First-principles data

ordered Ba0.5Ca0.5MoO4 (I-4) / HSE06 / net magnetic moment μ 0.0 Bohr magnetons per atom
LuY2O4Br (Cmcm) / PBEsol / net magnetic moment μ 0.0 Bohr magnetons per atom
Rb2HfS3 (C2/m) / r2SCAN / net magnetic moment μ 0.0 Bohr magnetons per atom
Nb3SI7 (P3m1) / r2SCAN+D3 / net magnetic moment μ 0.0 Bohr magnetons per atom
LaCo2Ir3 (P6/mmm) / PBE / net magnetic moment μ 0.0 Bohr magnetons per atom
Y2MnFeO6 (P21/c) / r2SCAN / net magnetic moment μ 0.4 Bohr magnetons per atom
CrAu (P4/mmm) / PBE / net magnetic moment μ 0.0 Bohr magnetons per atom
LiSrScTe3 (Cmcm) / r2SCAN+rVV10 / net magnetic moment μ 0.0 Bohr magnetons per atom
Mn2RuRh (Fm-3m) / r2SCAN / net magnetic moment μ 0.0 Bohr magnetons per atom
RaBe2N2 (I4/mcm) / HSE06 / net magnetic moment μ 0.0 Bohr magnetons per atom
potassium tetrachloroborate (KBCl4) (P63) / PBE / net magnetic moment μ 0.0 Bohr magnetons per atom
Ca4SnO6 (R-3c) / r2SCAN+U / net magnetic moment μ 0.0 Bohr magnetons per atom
Co3Ni2Pt (P-62m) / r2SCAN / net magnetic moment μ 1.3 Bohr magnetons per atom
ZrCuSn (P63mc) / r2SCAN / net magnetic moment μ 0.0 Bohr magnetons per atom
Ti3B5C (P-62m) / PBE / net magnetic moment μ 0.0 Bohr magnetons per atom
Sr4Fe3PtO12 (Im-3m) / PBE / net magnetic moment μ 0.6 Bohr magnetons per atom